harmonic transition-state theory on optB88-vdW//rev-vdW-DF2 run on the reaction SiHCl3* → SiCl3* + H* on Ni/Si-terminated NiSi(111) precovered with 1.9 Me-amd per nm², 1.54 nm² cell, Me-amd: N,N'-dimethylacetamidinate (remark: the same calculation in rev-vdW-DF2 missed its lab check on clean surfaces' barriers; the layer rearranges into a higher form than its reference, and a lower one may exist; the search may have missed a lower arrangement of the layer; any barrier to entering the layer is left out; may be too fast, as any rise to the separated fragments isn't counted) finished: log10 of the reaction probability per collision from the gas (300 °C, if the layer doesn't block it) = -2.4
harmonic transition-state theory on rev-vdW-DF2 run on SiH3N(CH3)2* → SiH2N(CH3)2* + H* on tetragonal MoSi2(112), Si-terminated, 8.1 CO nm⁻² precoverage, 1.24 nm² cell (remark: this method missed its lab check on clean surfaces' barriers; the layer has a lower arrangement that the search missed; the surface itself rearranges; counts from the reactant's rearranged layer; the top may be too high, as its layer is in a higher form than the reactant's; may include a further rebuilding of the surface; only an estimate, as no saddle converged; may be too fast, as any rise to the separated fragments isn't counted) finished: log10 of the reaction probability per collision from the gas (300 °C, if the layer doesn't block it) = -10.1
harmonic transition-state theory on RPBE//rev-vdW-DF2 run on the reaction H2O2* → 2 OH* on Rh(111) precovered with 1.9 (Cp) per nm², 1.57 nm² cell (remark: any barrier to entering the layer is left out) finished: log10 of the reaction probability per collision from the gas (300 °C, if the layer doesn't block it) = -2.9
harmonic transition-state theory on optB88-vdW//rev-vdW-DF2 run on bond-breaking step H2O2* → OOH* + H* on chlorine-precovered molybdenum (110), 8.9 Cl nm⁻², 1.12 nm² cell (remark: the same calculation in rev-vdW-DF2 missed its lab check on clean surfaces' barriers; only an estimate, as no saddle converged; may be too fast, as any rise to the separated fragments isn't counted; a reactant or product has no intact minimum) finished: log10 of the reaction probability per collision from the gas (300 °C, if the layer doesn't block it) = -8.9
harmonic transition-state theory on optB88-vdW//rev-vdW-DF2 run on NiCl2* dissociation into NiCl* and Cl* on Si-terminated NiSi2(111) with 7.8 preadsorbed H atoms per nm², 1.15 nm² cell (remark: the same calculation in rev-vdW-DF2 missed its lab check on clean surfaces' barriers; the layer rearranges into a higher form than its reference, and a lower one may exist) finished: log10 of the reaction probability per collision from the gas (300 °C, if the layer doesn't block it) = 0.0
harmonic transition-state theory on optB88-vdW//rev-vdW-DF2 run on the reaction H2* → 2 H* on Si-terminated tetragonal WSi2(112) precovered with 9.6 Cl per nm², 1.24 nm² cell (remark: the same calculation in rev-vdW-DF2 missed its lab check on clean surfaces' barriers; the barrier may be far too high, as the path may not begin at the reactant's lowest pose; the saddle has no imaginary mode on a rigid slab; the surface itself rearranges; counts from the reactant's rearranged layer; the search may have missed a lower arrangement of the layer; may include a further rebuilding of the surface; DFT didn't follow the whole path) finished: log10 of the reaction probability per collision from the gas (300 °C, if the layer doesn't block it) = -7.7
harmonic transition-state theory on rev-vdW-DF2 run on the reaction RuCl2(CO)3* → RuCl2(CO)2* + CO* on Al-terminated RuAl(100) precovered with 1.9 CH3CH(CH2)CH3 per nm², 1.07 nm² cell (remark: this method missed its lab check on clean surfaces' barriers; may be too fast, as any rise to the separated fragments isn't counted) finished: log10 of the reaction probability per collision from the gas (300 °C, if the layer doesn't block it) = 0.0
harmonic transition-state theory on r²SCAN+rVV10//rev-vdW-DF2 run on reaction AlH3(N(CH3)3)* → AlH2(N(CH3)3)* + H* on Ir(111) precovered with 3.1 acac per nm², 1.61 nm² cell, acac: acetylacetonate (remark: the same calculation in rev-vdW-DF2 missed its lab check on clean surfaces' barriers; the layer has a lower arrangement that the search missed; the layer rearranges into a higher form than its reference, and a lower one may exist; the search may have missed a lower arrangement of the layer; any barrier to entering the layer is left out; may be too fast, as any rise to the separated fragments isn't counted) finished: log10 of the reaction probability per collision from the gas (300 °C, if the layer doesn't block it) = 0.0
harmonic transition-state theory on r²SCAN+rVV10//rev-vdW-DF2 run on SiH3N(CH3)2* ⟶ N(CH3)2* + SiH3* on Co/Si-terminated CoSi(100) with a CH2CHCH2 areal density of 3.4 per nm², 1.17 nm² cell (remark: the same calculation in rev-vdW-DF2 missed its lab check on clean surfaces' barriers; the layer rearranges into a higher form than its reference, and a lower one may exist; only an estimate, as no saddle converged; the slab's lower magnetic state isn't used; may be too fast, as any rise to the separated fragments isn't counted) finished: log10 of the reaction probability per collision from the gas (300 °C, if the layer doesn't block it) = -10.6
harmonic transition-state theory on r²SCAN+rVV10//rev-vdW-DF2 run on AlCl3* → AlCl2* + Cl* step on Al-terminated Al3Ta(110) at a CH3O precoverage of 8.6 nm⁻², 1.4 nm² cell (remark: the same calculation in rev-vdW-DF2 missed its lab check on clean surfaces' barriers; the saddle has no imaginary mode on a rigid slab; the surface itself rearranges; counts from the reactant's rearranged layer; the top may be too high, as its layer is in a higher form than the reactant's; may be too fast, as any rise to the separated fragments isn't counted) finished: log10 of the reaction probability per collision from the gas (300 °C, if the layer doesn't block it) = -13.0
harmonic transition-state theory on r²SCAN+rVV10//rev-vdW-DF2 run on the reaction SiH3N(CH3)2* → SiH2N(CH3)2* + H* on Ni-terminated δ-Ni2Si(100) (axes b < a < c) precovered with 5.7 Cl per nm², 1.05 nm² cell (remark: the same calculation in rev-vdW-DF2 missed its lab check on clean surfaces' barriers; the layer rearranges into a higher form than its reference, and a lower one may exist; may be too fast, as any rise to the separated fragments isn't counted) finished: log10 of the reaction probability per collision from the gas (300 °C, if the layer doesn't block it) = 0.0
harmonic transition-state theory on optB88-vdW//rev-vdW-DF2 run on reaction TiCpCl3* → TiCpCl2* + Cl* on Si-terminated C54-TiSi2(111) precovered with 5.1 I per nm², 1.36 nm² cell (remark: the same calculation in rev-vdW-DF2 missed its lab check on clean surfaces' barriers; any barrier to entering the layer is left out; may be too fast, as any rise to the separated fragments isn't counted) finished: log10 of the reaction probability per collision from the gas (300 °C, if the layer doesn't block it) = -4.2
harmonic transition-state theory on RPBE//rev-vdW-DF2 run on the reaction Al(CH3)2Cl* → Al(CH3)Cl* + CH3* on Al/Ni-terminated NiAl(110) precovered with 1.2 iPr-dad per nm², 1.64 nm² cell, iPr-dad: 1,4-diisopropyl-1,4-diazabutadiene (remark: may be too fast, as any rise to the separated fragments isn't counted) finished: log10 of the reaction probability per collision from the gas (300 °C, if the layer doesn't block it) = -10.9
harmonic transition-state theory on r²SCAN+rVV10//rev-vdW-DF2 run on the reaction Ti(N(CH3)2)2Cl2* → Ti(CH3NCH2)(N(CH3)2)Cl2* + H* on Al-terminated γ-TiAl(110) precovered with 17.5 Al per nm², 1.37 nm² cell (remark: the same calculation in rev-vdW-DF2 missed its lab check on clean surfaces' barriers; the barrier may be too high, as the path starts above the reactants' lowest state; the barrier may be too low, as DFT didn't follow the whole path; the slab's lower magnetic state isn't used; may be too fast, as any rise to the separated fragments isn't counted) finished: log10 of the reaction probability per collision from the gas (300 °C) = 0.0
harmonic transition-state theory on RPBE//rev-vdW-DF2 run on the reaction Ti(N(CH3)2)2Cl2* → Ti(CH3NCH2)(N(CH3)2)Cl2* + H* on Al-terminated Al3Ti(110) precovered with 17.1 Al per nm², 1.4 nm² cell (remark: may be too fast, as any rise to the separated fragments isn't counted) finished: log10 of the reaction probability per collision from the gas (300 °C) = -20.2
harmonic transition-state theory on rev-vdW-DF2 run on bond-breaking step CH3CH2I* → C2H5* + I* on chlorine-precovered ruthenium (0001), 5.9 Cl nm⁻², 1.02 nm² cell (remark: this method missed its lab check on clean surfaces' barriers; any barrier to entering the layer is left out) finished: log10 of the reaction probability per collision from the gas (300 °C, if the layer doesn't block it) = -2.8
harmonic transition-state theory on RPBE//rev-vdW-DF2 run on the reaction RhCl3* → RhCl2* + Cl* on Al/Rh-terminated RhAl(110) precovered with 11.9 H per nm², 1.01 nm² cell (remark: any barrier to entering the layer is left out; may be too fast, as any rise to the separated fragments isn't counted) finished: log10 of the reaction probability per collision from the gas (300 °C, if the layer doesn't block it) = 0.0
harmonic transition-state theory on optB88-vdW//rev-vdW-DF2 run on SiH2I2* dissociation into SiHI2* and H* on Si-terminated NbSi2(10-12) with 9.1 preadsorbed Cl atoms per nm², 1.53 nm² cell (remark: the same calculation in rev-vdW-DF2 missed its lab check on clean surfaces' barriers; the layer has a lower arrangement that the search missed; the surface itself rearranges; counts from the reactant's rearranged layer; the top may be too high, as its layer is in a higher form than the reactant's; the search may have missed a lower arrangement of the layer; may include a further rebuilding of the surface) finished: log10 of the reaction probability per collision from the gas (300 °C, if the layer doesn't block it) = -15.3
harmonic transition-state theory on optB88-vdW//rev-vdW-DF2 run on SiH3N(CH3)2* dissociation into SiH2N(CH3)2* and H* on Si-terminated TaSi2(10-12) with 17.7 preadsorbed Ta atoms per nm², 1.53 nm² cell (remark: the same calculation in rev-vdW-DF2 missed its lab check on clean surfaces' barriers; the layer has a lower arrangement that the search missed; may be too fast, as any rise to the separated fragments isn't counted) finished: log10 of the reaction probability per collision from the gas (300 °C) = 0.0
harmonic transition-state theory on optB88-vdW//rev-vdW-DF2 run on reaction Al(CH3CH(CH2)CH3)3* → Al(CH3CH(CH2)CH3)2* + CH3CH(CH2)CH3* on Al-terminated θ-CuAl2(001) precovered with 1.6 hfac per nm², 1.83 nm² cell, hfac: hexafluoroacetylacetonate (remark: the same calculation in rev-vdW-DF2 missed its lab check on clean surfaces' barriers; the barrier may be far too high, as the top wasn't joined to the reactant; no saddle, as the path falls straight to the products; may be too fast, as any rise to the separated fragments isn't counted) finished: log10 of the reaction probability per collision from the gas (300 °C, if the layer doesn't block it) = -3.3
harmonic transition-state theory on RPBE//rev-vdW-DF2 run on the reaction Pt(CH3)3(Cp)* → Pt(CH3)2(Cp)* + CH3* on Si-terminated PtSi(011) (axes b < a < c) precovered with 3.8 CH3 per nm², 1.58 nm² cell (remark: the saddle is mainly another motion than the bond's breaking; may be too fast, as any rise to the separated fragments isn't counted) finished: log10 of the reaction probability per collision from the gas (300 °C, if the layer doesn't block it) = -16.7
harmonic transition-state theory on optB88-vdW//rev-vdW-DF2 run on Al(C2H5)3* ⟶ Al(C2H5)2* + C2H5* on Al/Ir-terminated IrAl(110) with a CH2CHCH2 areal density of 2.9 per nm², 1.02 nm² cell (remark: the same calculation in rev-vdW-DF2 missed its lab check on clean surfaces' barriers; the barrier may be too high, as the path starts above the reactants' lowest state; the layer rearranges into a higher form than its reference, and a lower one may exist; no saddle was found on the path; may be too fast, as any rise to the separated fragments isn't counted) finished: log10 of the reaction probability per collision from the gas (300 °C, if the layer doesn't block it) = -9.6
harmonic transition-state theory on optB88-vdW//rev-vdW-DF2 run on MoF5* dissociation into MoF4* and F* on Si-terminated Mo3Si(110) with 7.4 preadsorbed Cl atoms per nm², 1.35 nm² cell (remark: the same calculation in rev-vdW-DF2 missed its lab check on clean surfaces' barriers; the saddle has no imaginary mode on a rigid slab; the layer rearranges into a higher form than its reference, and a lower one may exist; any barrier to entering the layer is left out; may be too fast, as any rise to the separated fragments isn't counted) finished: log10 of the reaction probability per collision from the gas (300 °C, if the layer doesn't block it) = -2.3
harmonic transition-state theory on RPBE//rev-vdW-DF2 run on dissociation of adsorbed Si2H6 into SiH3SiH2* and H* on Si-terminated CoSi2(111) bearing 3.4 acetylacetonate per nm², 1.49 nm² cell, acac: acetylacetonate (remark: the layer has a lower arrangement that the search missed; the surface itself rearranges; the layer rearranges into a higher form than its reference, and a lower one may exist) finished: log10 of the reaction probability per collision from the gas (300 °C, if the layer doesn't block it) = -27.2